Formula; Symmetry; Case; Theory; Remark; Result; measured
GeO8Si3; C2/m; -; PBE+D3(BJ); -; hole mass (harmonic mean over directions) 1.265 m_e; -
Ti4S5SeTe2; P3m1; at 2 GPa; PBE+D3(BJ); -; "lattice constant a 3.369 Å; lattice constant c 23.83 Å; density 4.863 g/cm³; mean distance to the nearest neighbour 2.479 Å"; -
Al3GaIn2N4P2; P1; +2.4% biaxial strain in the (001) plane; DFT-PBEsol; -; calculated band gap 1.05 eV; -
GeO2Sn; P4/nmm; -1.5% biaxial strain in the (001) plane; DFT (LDA); -; "energy relative to the unstrained cell 5.150 meV/atom; mean in-plane stress, positive in tension -3.796 GPa"; -
FeMnPd; P3m1; -; DFT-PBE; not the ground state; formation energy 0.04 eV per atom; -
AlAs3In2; P3m1; -3% uniaxial strain along [1-100]; DFT-PBEsol; -; mean transverse strain 0.880 %; -
O4SiSn; P2; -; DFT-PBE; -; mean electron effective mass 0.47 electron masses; -
AlBNP; P3m1; -; DFT-PBE; -; formation energy -0.80 eV per atom; -
La2ScAlO6; R-3; +0.5% uniaxial strain along [1-100]; DFT-PBEsol; -; "energy relative to the unstrained cell 0.178 meV/atom; uniaxial stress, positive in tension 1.167 GPa"; -
CuAlO2; R3m; -; DFT-PBE; doubtful; density of states within about 0.2 eV of the Fermi level 0.308 states/eV per atom; -
Pt2SnSi; Pmn21; -; DFT-PBE; -; density of states within about 0.2 eV of the Fermi level 0.281 states/eV per atom; -
MoSeTe; P-6m2; -; DFT-PBEsol; doubtful; hole mass (harmonic mean over directions) 0.925 m_e; -
Al; -; -3.6% biaxial strain in the (110) plane, other dimensions held; DFT-PBEsol; -; calculated band gap 0.00 eV; unstrained Al (Fm-3m): band gap 0 eV (a metal, no gap)
HfVCN; R3m; -; DFT-r2SCAN; -; "density 10.19 g/cm³; mean distance to the nearest neighbour 2.152 Å; lattice constant a 3.096 Å; lattice constant c 15.04 Å; mean distance from the V site to its 6 nearest neighbours 2.140 Å"; -
Heusler Cu2InLu; -; -; DFT (LDA); -; "density of states within about 0.2 eV of the Fermi level 0.332 states/eV per atom; mean Fermi velocity 7.238 10⁵ m/s"; -
HfO4Ti; C2/m; +1.5% uniaxial strain along [010]; DFT-PBEsol; -; calculated band gap 2.73 eV; HfO4Ti (orthorhombic, Pbcn): optical gap 3.42 eV (film, annealed, indirect allowed transition, XPS Hf:Ti 0.38:0.62, optical absorption)